According to DD-RSH-CAM, a B substitutional on C in 4H-silicon carbide (substitutional site 2a, coordination number 4 with Si ligands, mean bond length at the site 1.89 Å) (remark: a charge may not be stable; this method missed its lab check) has a highest thermodynamically stable charge state of 1 e and a lowest stable defect charge state of -1 e. According to DD-RSH-CAM, a Re substitutional on Zr in monoclinic zirconia has a highest thermodynamically stable charge state of 3 e and a lowest stable defect charge state of -1 e. At the DFT-HSE06 level, Cu on In's site in zinc-blende InAs (F-43m) (remark: a further charge may be stable; this method missed its lab check) shows a highest thermodynamically stable charge state of 0.00 e and a lowest stable defect charge state of -1 e. At the DD-RSH-CAM level, an interstitial Cl atom in YAG (YAG) (remark: a lower state may be missing; a further charge may be stable; this method missed its lab check) shows a highest thermodynamically stable charge state of 3 e. At the DD-RSH-CAM level, an interstitial Ti atom in alpha-quartz germanium dioxide (P3121, #152) (remark: a lower state may be missing; a further charge may be stable; this method missed its lab check) shows a highest thermodynamically stable charge state of 4 e and a lowest stable defect charge state of 0.00 e. According to DFT-HSE06, an interstitial F atom in bixbyite indium oxide (remark: a lower state may be missing; the carriers may be the host's own; a charge may not be stable; a further charge may be stable; this method missed its lab check) has a highest thermodynamically stable charge state of 1 e. According to DD-RSH-CAM, a Ce substitutional on Ta in B-tantalum pentoxide (remark: a further charge may be stable; not checked against measurements) has a highest thermodynamically stable charge state of 1 e and a lowest stable defect charge state of -2 e. At the r2SCAN+rVV10 with HSE06 band edges level, a P substitutional on Se in 2H-tungsten diselenide (remark: this method missed its lab check) shows a highest thermodynamically stable charge state of 0.00 e and a lowest stable defect charge state of -1 e. According to DD-RSH-CAM, an Al substitutional on Sc in cubic scandium oxide (Ia-3, #206) (substitutional site 8a, coordination number 6 with O ligands, mean bond length at the site 2.12 Å) (remark: the carriers may be the host's own; a charge may not be stable; a further charge may be stable) has a highest thermodynamically stable charge state of 2 e. According to DD-RSH-CAM, an interstitial Cu atom in ferroelectric lithium niobate (remark: a lower state may be missing; the carriers may be the host's own; a charge may not be stable; a further charge may be stable; this method missed its lab check) has a highest thermodynamically stable charge state of 5 e. According to DFT-HSE06, Bi on Hf's site in HfZrO4 (P-1) (an ordered alloy) (remark: this method missed its lab check) has a highest thermodynamically stable charge state of 1 e and a lowest stable defect charge state of -1 e. At the DD-RSH-CAM level, interstitial Ti in diamond-cubic Ge (Fd-3m) (remark: a lower state may be missing; a charge may not be stable; a further charge may be stable; this method missed its lab check) shows a highest thermodynamically stable charge state of 2 e. According to DFT-HSE06, a F substitutional on O in tetragonal lead titanate (substitutional site 1b, coordination number 1 with Ti ligands, mean bond length at the site 1.76 Å) (remark: a further charge may be stable; this method missed its lab check) has a highest thermodynamically stable charge state of 1 e and a lowest stable defect charge state of 0.00 e. At the DD-RSH-CAM level, a Pt substitutional on Al in CuAu-ordered GaAlAs2 (alloy with an ordered atomic arrangement) shows a highest thermodynamically stable charge state of 1 e and a lowest stable defect charge state of -2 e. According to DFT-HSE06, an interstitial C atom in ferroelectric lithium tantalate (remark: a lower state may be missing; this method missed its lab check) has a highest thermodynamically stable charge state of 4 e and a lowest stable defect charge state of -2 e. According to DFT-HSE06, an interstitial Ag atom in hafnium oxide (Pca21, #29) (remark: a further charge may be stable; a lower state may be missing; the carriers may be the host's own; this method missed its lab check) has a highest thermodynamically stable charge state of 3 e and a lowest stable defect charge state of -1 e.